DFT results

According to r2SCAN, NH4BePO4 (Pna21) has an electron effective mass along c of 0.54 m_e, an electron effective mass along the b axis of 0.55 m_e and an electron effective mass along [100] of 0.56 m_e.
At the r²SCAN+rVV10 level, C$_{15}$H$_{14}$O$_6$ (P2$_1$) shows an electron effective mass along [100] of 5.5 m_e and an electron effective mass along the b axis of 7.9 m_e.